Calculated properties

| Crystal | Functional | Remark | Electron barrier [eV] | Hole barrier [eV] |
|---|---|---|---|---|
| NiB (110) deposited on LaCuO$_{2}$ (01$\bar{1}$2) | r²SCAN+rVV10 with HSE06 band edges | this method failed a lab check: a barrier's change between two metals on one substrate | 1.88 | 1.93 |
| MgAg/GaN (0001) | r²SCAN with HSE06 band edges | this method failed its lab check | 1.37 | 1.78 |
| RhGe on Si(110) | r²SCAN with HSE06 band edges | - | 0.63 | 0.49 |
| monolayer WSSe (Se side down) on Ru(11-20) | r²SCAN+rVV10 with HSE06 band edges | this method failed a lab check: a barrier's change between two contacts, against spectra | 1.046 | 0.884 |